We ran ωB97X-D3(BJ) on gaseous Al(OSi(OH)(OSiH3)2)(CH3CH(CH3)O)(CH3) and found that its total dipole moment is 2.81 D.
We ran r²SCAN on the germanium–vacancy complex (GeAl–VAl) in w-aluminum nitride (q = -2) (remark: such values missed their lab check) and found that its ΔE_B(N 1s) w.r.t. perfect bulk (initial-state approx., 1 atom, 1.2 Å from defect center) is -1.39 eV, its ΔE_B(N 1s) w.r.t. perfect bulk (initial-state approx., 1 atom, 2.1 Å from defect center) is -0.08 eV, its initial-state N 1s core-level binding-energy shift relative to the perfect crystal, averaged over 2 atoms 2.6 Å from the defect center is -2.52 eV, its initial-state N 1s core-level binding-energy shift relative to the perfect crystal, averaged over 2 atoms 3.0 Å from the defect center is 0.03 eV and its ΔE_B(N 1s) w.r.t. perfect bulk (initial-state approx., 1 atom, 3.7 Å from defect center) is -2.21 eV.
When interstitial carbon at the Σ = 5 (310)[001] symmetrical tilt grain boundary in Al3Sc (L12 structure) (1 solute atom per 1.06 nm²) is calculated with GGA-PBEsol (remark: not checked against measurements), the interstitial segregation energy from bulk Al3Sc at the lowest-energy segregation site (negative if exothermic) is -0.82 eV.
We ran PBEsol on rescaled r2SCAN geometries on N trapped at a vacancy of Ru in Ru2Al3 [I4/mmm] (N next to 5 Al) (remark: not checked against measurements) and found that its binding energy E_b between the vacancy and the N interstitial (zero-point vibrations omitted, positive if binding is favourable) is 1.02 eV and its E_b(N–vacancy) for interstitial N (positive = bound, incl. r²SCAN ZPE) is 1.03 eV.
We ran rev-vdW-DF2//r2SCAN+rVV10 on MgCp2 adsorbed on bare bixbyite In2O3(111) (0.56 intact molecules per nm²) (remark: not checked against measurements; partly dissociated, with a bond stretched by over 18%) and found that its energy of adsorption, negative when adsorption is favorable is -1.69 eV.
We ran HSE06 (partly with r2SCAN force constants) + T-matrix and Boltzmann transport on a chromium-for-silicon substitution (CrSi) in 3C-silicon carbide [No. 216] (neutral defect with 2 unpaired electrons, concentration 1 × 10²⁰ cm⁻³, T = 300 K, RTA) (remark: the same calculation in r2SCAN missed its lab check; leaves out scattering by the defect's spin or reorientation; may not be converged in the phonon mesh; from a small supercell, whose images affect the defect strongly) and found that its 50% accumulation frequency of the lattice thermal conductivity is 3.3 THz and its cutoff phonon mean free path for 50% accumulation of κ_lat is 1100 nm.
We ran binary-encounter-Bethe (BEB) theory on Hartree-Fock orbitals with an ωB97M-V threshold on gaseous As(vinyl)2 (name: divinylarsenic) (remark: not checked against measurements) and found that its total ionisation cross section σ_ion for 50 eV electrons is 13.0 Å², its total ionisation cross section σ_ion for 70 eV electrons is 13.5 Å², its total ionisation cross section σ_ion for 100 eV electrons is 12.8 Å², its total ionisation cross section σ_ion for 200 eV electrons is 9.85 Å², its total ionisation cross section σ_ion for 500 eV electrons is 5.64 Å² and its total ionisation cross section σ_ion for 1000 eV electrons is 3.39 Å².
We ran PBE0-D3(BJ) on the gas-phase reaction Te(NiPr2)2 → Te(NHiPr)(NiPr2) + propene and found that its transition-state imaginary wavenumber (magnitude) is 1122 cm-1, its length of the C-H bond being cleaved at the first-order saddle point is 1.679 Å, its length of the N-C bond being cleaved at the first-order saddle point is 1.565 Å and its transition-state N-H bond length (bond being formed) is 1.148 Å.
When a Ga atom (bonded to 4 O; 3.00 Å from the defect) at interstitial H (charge -1; as a hydroxyl; nearest metals In at 2.6 Å, Ga at 2.8 Å, Ga at 2.8 Å, In at 2.9 Å and Ga at 3.0 Å) in amorphous ternary oxide containing indium and gallium in a mole ratio of 3 to 1 is calculated with LAK on r2SCAN geometries (remark: such values missed their lab check; a learned potential made the glass; it may ionize in a larger cell; metals trap two of the electrons, and in HSE06 such forms are almost never as stable as charge +1), the gallium-71 quadrupolar coupling C_Q is 22.7 MHz.
When a freestanding 4.02-nm-thick (110)-oriented thin film of AlIr [No. 221] (19 ML thick) is calculated with RPBE on rescaled r2SCAN geometries (remark: not checked against measurements), the energy ΔE above the bulk crystalline phase (T = 0 K) is 0.068 eV/atom and the (E − E_bulk)/A at 0 K (A the nominal surface area) is 1.60 J/m2.
We ran r2SCAN ΔSCF on r2SCAN+rVV10 geometries on an F atom (bonded to Al of the surface) of adsorbed atomic F on uncovered (111) face of aluminum (surface concentration Γ = 0.91 nm⁻²) (remark: its lab check passed, but had no case like this) and found that its binding energy E_b of the fluorine 1s level with respect to the Fermi energy after calibration to one experimental line is 683.85 eV.
When the F(ads) layer on Ni/Si-terminated NiSi(010) (unit cell with b < a < c) (slab area 1.16 × 10⁻¹⁴ cm² per cell) is calculated with r2SCAN+rVV10//rev-vdW-DF2 (remark: not checked against measurements; at best metastable in rev-vdW-DF2; lies above a mixture of thinner and denser layers in rev-vdW-DF2), the average formation energy per adsorbate with respect to F2 gas, 7.8 adsorbates/nm² is -4.40 eV and the average formation energy per adsorbate with respect to F2 gas, 8.7 adsorbates/nm² is -4.26 eV.
We ran scalar-relativistic ωB97M-V on the Cd + Lu system (two neutral atoms in free space) (lowest-lying state found, measured from the free-atom dissociation limit) (remark: not checked against measurements) and found that its potential energy of interaction with the atoms 1.5 Å apart is 31.65 eV, its potential energy of interaction with the atoms 1.6 Å apart is 21.84 eV, its potential energy of interaction with the atoms 1.8 Å apart is 10.83 eV, its potential energy of interaction with the atoms 2 Å apart is 5.408 eV, its potential energy of interaction with the atoms 2.2 Å apart is 2.556 eV and its potential energy of interaction with the atoms 2.4 Å apart is 1.049 eV.
We ran RPBE//rev-vdW-DF2 on the reaction CH2C(C)CH2* + O* → CH2C(C)CH* + OH* on the Mo(111) surface (remark: not checked against measurements) and found that its energy of reaction with all species adsorbed separately is 0.13 eV.
When the reactant complex of the gas-phase ligand exchange RuF5 + Al(CH3)3 → Ru(CH3)F4 + Al(CH3)2F (quartet) is calculated with PW6B95-D3(BJ)//ωB97X-D3(BJ) (remark: not checked against measurements), the ΔH(298 K) relative to separated reactants is -174.1 kJ mol⁻¹.
When the nitrogen–vacancy complex (NO–VO) in zircon-type hafnium silicate (charge +2, spin 1/2, about Cs symmetry, nucleus: O with 1 Si at 1.63 Å and 2 Hf at 2.12 to 2.30 Å, 2.71 Å from the atom with the most spin, mean of 2 alike) is calculated with DD-PBE0 on HSE06 geometries (remark: the sign means little, as η is near 1), the C_Q(¹⁷O) is -2.80 MHz.
When the gas-phase reaction MgFCl → MgCl + F is calculated with a collision-limit estimate on r2SCAN-D4//PBE0-D3(BJ) (remark: not checked against measurements), the log10 of the upper limit to the high-pressure-limit rate constant (s⁻¹) at 200 °C is -45.9, the log10 of the upper limit to the high-pressure-limit rate constant (s⁻¹) at 300 °C is -35.0 and the log10 of the upper limit to the high-pressure-limit rate constant (s⁻¹) at 400 °C is -27.3.
We ran ωB97M-V//ωB97X-D3(BJ) on the gas-phase dissociation InH3(OMe2)⁺ (rearranged) → InH3 + Me2O⁺ (remark: not checked against measurements; DFT may falsely share the charge between the ion's pieces) and found that its E_diss at 0 K is 1.74 eV.
When an In atom (bonded to 4 O and 1 H; to 5 O without the defect; 2.27 Å from the defect) at an O vacancy holding two H (charge +2; as one H on metal and a hydroxyl; the missing O was bonded to 2 In, 1 Ga and 1 Zn; nearest metals Ga at 1.9 Å, Zn at 2.1 Å, In at 2.3 Å, In at 2.5 Å and Zn at 3.3 Å) in a-InGaZnO4 (cooling rate 3 K/ps) is calculated with HSE06 on r2SCAN geometries (remark: such values missed their lab check, which had only other elements; a learned potential made the glass), the ¹¹⁵In nuclear quadrupole coupling constant (C_Q) is 337 MHz.
We ran HSE on a nitrogen interstitial defect (N_{i}) in HZO (HfZrO4) [No. 7] (polar orthorhombic phase, Hf and Zr in alternate (001) planes, charge +2, spin 1/2, about C1 symmetry, nucleus: O with 1 N at 1.37 Å, 2 Hf at 2.25 to 2.27 Å and 1 Zr at 2.54 Å, 1.37 Å from the atom with the most spin) and found that its l = 1 component of the spin population in the atom's PAW sphere is 0.075 electrons.
When the aqueous conversion of [Sr(C3H2O4)(H2O)6] (square antiprismatic, singlet, ligand bound by 2 carboxyl O) to [Sr(C3H2O4)(H2O)7] (dodecahedral, singlet, ligand bound by 1 carboxyl O) (balanced by liquid water; ligand, in any protonation state: malonate) is calculated with ωB97M-V/SMD//B3LYP-D4 with 12 explicit outer waters and a learned potential's vibrations (remark: not checked against measurements; unsure by about 10 kJ/mol), the standard Gibbs free energy change at 25 °C is 3.0 kJ mol⁻¹.
We ran RPBE on rescaled r2SCAN geometries on a free-standing 0.7 nm thick (10-10) film of Ru [P63/mmc] (6 atomic layers, both faces Ru-terminated and cut 0.78 Å above the next layer, with 8.7 F atoms/nm² adsorbed in an ordered layer on the top face, 300 K, current along [0001]) (remark: not checked against measurements; functionals differ widely on its moments) and found that its ballistic-limit G/W is 8.29 G₀/nm, its ballistic Landauer conductance per cross-sectional area G/A is 0.904 ×10¹⁵ S/m², its ballistic G/A as a fraction of the bulk value is 0.548, its ratio of electrical conductivity to that of the bulk for a common constant relaxation time is 0.232, its relative contribution of the majority spin channel to the total ballistic conductance is 53 % and its ballistic conductance normalised by that of the bare film for the same transport direction is 0.680.
When a Ga atom (neighbours O at 1.80, 1.83 and 1.87 Å; nearest metal Zn at 2.65 Å; 1.49 Å from the defect) with the most spin in its sphere at an O vacancy (charge +1; the missing O was bonded to 1 Ga and 2 Zn; nearest metals Ga at 1.5 Å, Zn at 2.1 Å, Zn at 2.2 Å, Ga at 2.9 Å and Ga at 3.2 Å) in amorphous ternary oxide containing gallium and zinc in a mole ratio of 1 to 1 is calculated with HSE06 on r2SCAN geometries (remark: a learned potential made the glass; this form is never the stable one in HSE06), the s-orbital spin population in the atom's PAW sphere is 0.060 electrons, the p contribution to the atom's net spin in its projector augmented-wave (PAW) sphere is 0.084 electrons and the on-site d spin population (PAW sphere) is 0.018 electrons.
We ran LC-ωPBE-D3(BJ)/SMD//B3LYP-D4 on NH2O⁻ attack on a SiF3-OSiH3 cluster representing SiO2 with Si–O bond rupture in aqueous medium (associative pathway, 3 additional explicit waters, etchant concentration 1 mol/L) (remark: this method missed its lab check; the change with temperature is unreliable) and found that its log10 k (Eyring, per bond, k in s⁻¹, 80 °C, 1 M etchant) is 4.2.
When Hf0.25Zr0.75O2:Ge (Pca2₁, Ge on 6.25% of cation sites) (zero stress, one Zr23Hf7Ge2O64 special quasirandom structure (SQS)) is calculated with HSE (remark: not checked against measurements), the calculated VBM–CBM gap (counting any defect levels) is 5.58 eV.
We ran transition-state theory on optB88-vdW//r2SCAN+rVV10 (no better than guessing on published processes) on the initial uptake of bis(2,4-dimethylpentadienyl)ruthenium with no inhibitor on clean C54-type TiSi2(001) in comparison with amorphous SiO2 at a surface OH concentration of 4.1 per nm² (precursor partial pressure 10 Pa) (remark: r2SCAN+rVV10 missed its lab check on sticking probabilities; first steps on ideal surfaces, not a film's selectivity; one patch of a glass that a learned potential made; the slab has a lower form; this approach missed its lab check on selectivity; uptake on SiO2 is rough; uptake on TiSi2(001) may be too high) and found that its decimal log of the ratio of uptake rates on TiSi2(001) and on SiO2 at 250 °C is 4.6 and its decimal log of the ratio of uptake rates on TiSi2(001) and on SiO2 at 350 °C is 4.3.
We ran ωB97M-V//ωB97X-D3(BJ) on the breakup of the free negative ion SiF3(NH2)⁻ into SiF2(NH2)⁻ and F fragments (remark: not checked against measurements; the ion is at best metastable; a dipole-bound anion wouldn't show in this basis) and found that its E_diss at 0 K is 4.38 eV.
When the reaction Si-N + NH3 → Si-NH2 + H-N of one molecule with one Si-N bond in vitreous Hf2Si2O5N2 (at one 1.78 Å bond picked for a low transition state and for a low product, with the attacked Si bonded to 3 O and 1 N, and the leaving N to 3 Si at angles of 116° and 120° to the bond) is calculated with rev-vdW-DF2 on r2SCAN+rVV10 geometries (remark: not checked against measurements; a learned potential made the glass; the search is unsure in glasses with a metal), the reactant complex energy with respect to the isolated molecule and the empty glass is 0.00 eV.
When TiCl4 adsorbed on bare IrO2(110) (coverage 0.83 per nm², reacted: split into TiCl3 (on Ir and O) and Cl (on Ir), 1 Ti-Cl bond opened) is calculated with r2SCAN+rVV10 (remark: this method missed its lab check; the thin slab distorts; other products may be lower), the E_ads for reactive adsorption from the gas phase (negative if exothermic) is -5.59 eV.
We ran PBEsol ΔSCF on r2SCAN+rVV10 geometries on a Cl atom (bonded to Mo, and to Ir of the surface; Cl-Mo 2.57 Å, Cl-surface Ir 2.39 Å; one of 2 alike) of intact adsorbed MoCl5 on uncovered (111) face of iridium (surface concentration Γ = 0.98 nm⁻²) (remark: not checked against measurements; may be in another magnetic state) and found that its chemical shift of the chlorine 2p3/2 binding energy relative to chlorine bonded to hydrogen in HCl vapour, corrected by adding the work function of the adsorbate-free surface is -3.67 eV.
When the initial uptake of W(CO)6 after the inhibitor butanethiol (100 Pa; a layer with a one-molecule gap in each cell wherever it stays) on bare TiN(100) versus amorphous SiO2 with 4.1 OH per nm² (precursor at 10 Pa) is calculated with transition-state theory on rev-vdW-DF2//r2SCAN+rVV10 (no better than guessing on published processes) (remark: this method missed its lab check on sticking probabilities; first steps on ideal surfaces, not a film's selectivity; one patch of a glass that a learned potential made; the limits are for a further step that takes 1 s or no time; the slab has a lower form; this approach missed its lab check on selectivity; uptake on TiN(100) may be too high), the lower bound on log₁₀(r_TiN(100)/r_SiO2) at 350 °C is -18.3 and the upper bound on log10(r_TiN(100)/r_SiO2) at 350 °C is -16.9.
When the IrI⁺ + I + 2e⁻ channel in electron ionization of gaseous IrI2 is calculated with CCSD(T)//ωB97X-D3(BJ) (remark: not checked against measurements; includes a large, rough spin-orbit shift), the thermochemical reaction threshold ΔE(0 K) is 11.25 eV.